Calculated properties

Crystal & Space group & Functional & Result \\
\hline
Ag2P2O5F2 & C2/c & r2SCAN+rVV10 & mean Bader charge on silver atoms 0.77 e; mean Bader charge on phosphorus atoms 3.87 e; mean Bader charge on oxygen atoms -1.52 e; mean Bader charge on fluorine atoms -0.84 e \\
Zn$_2$Ti$_5$ & C2/m, no. 12 & r²SCAN & mean Bader charge on titanium atoms 0.57 e; mean Bader charge on zinc atoms -1.28 e \\
InPt$_7$Sb$_2$ & I4/mmm, no. 139 & r²SCAN & mean Bader charge on platinum atoms -0.45 e; mean Bader charge on indium atoms 1.16 e; mean Bader charge on antimony atoms 0.99 e \\
Ni$_{13}$Tm$_4$C$_4$ & Cmmm, no. 65 & r²SCAN & mean Bader charge on thulium atoms 1.65 e; mean Bader charge on nickel atoms -0.21 e; mean Bader charge on carbon atoms -0.98 e \\
In$_2$BiTe$_4$ & P4/nnc, no. 126 & r2SCAN+rVV10 & mean Bader charge on bismuth atoms 0.60 e; mean Bader charge on indium atoms 0.82 e; mean Bader charge on tellurium atoms -0.56 e \\
ZrH$_2$I$_6$ & C2/c, no. 15 & r2SCAN+rVV10 & mean Bader charge on zirconium atoms 2.00 e; mean Bader charge on hydrogen atoms -0.02 e; mean Bader charge on iodine atoms -0.33 e \\
Ba5Al5Sn & P-6m2 & r²SCAN & mean Bader charge on barium atoms 1.08 e; mean Bader charge on aluminum atoms -0.65 e; mean Bader charge on tin atoms -2.13 e \\
AuCoCaP & P4/nmm, no. 129 & r²SCAN & mean Bader charge on calcium atoms 1.43 e; mean Bader charge on cobalt atoms 0.07 e; mean Bader charge on gold atoms -0.53 e; mean Bader charge on phosphorus atoms -0.96 e \\
RhRu$_2$ & C2/m, no. 12 & r²SCAN & mean Bader charge on ruthenium atoms 0.08 e; mean Bader charge on rhodium atoms -0.17 e \\
CoLi$_2$GeO$_4$ & Pc, no. 7 & r2SCAN+U & mean Bader charge on lithium atoms 0.90 e; mean Bader charge on cobalt atoms 1.33 e; mean Bader charge on germanium atoms 2.42 e; mean Bader charge on oxygen atoms -1.39 e \\
W2FeB2 & Immm & r²SCAN & mean Bader charge on tungsten atoms 0.84 e; mean Bader charge on iron atoms 0.04 e; mean Bader charge on boron atoms -0.86 e \\
Th$_2$LiCs$_3$Se$_6$ & C2/m, no. 12 & r2SCAN+rVV10 & mean Bader charge on cesium atoms 0.77 e; mean Bader charge on lithium atoms 0.92 e; mean Bader charge on thorium atoms 2.26 e; mean Bader charge on selenium atoms -1.29 e \\
AlCo$_4$ & I4/m, no. 87 & r²SCAN & mean Bader charge on cobalt atoms -0.47 e; mean Bader charge on aluminum atoms 1.89 e \\
AgCuBaAs$_2$ & I$\bar{4}$m2, no. 119 & r²SCAN & mean Bader charge on barium atoms 1.32 e; mean Bader charge on copper atoms 0.15 e; mean Bader charge on silver atoms -0.03 e; mean Bader charge on arsenic atoms -0.72 e \\
ZnAgF$_4$ & P2$_1$/c, no. 14 & r²SCAN & mean Bader charge on silver atoms 1.29 e; mean Bader charge on zinc atoms 1.55 e; mean Bader charge on fluorine atoms -0.71 e \\
PdNi$_6$Fe & P4/mmm, no. 123 & r²SCAN & mean Bader charge on iron atoms 0.52 e; mean Bader charge on nickel atoms -0.02 e; mean Bader charge on palladium atoms -0.39 e \\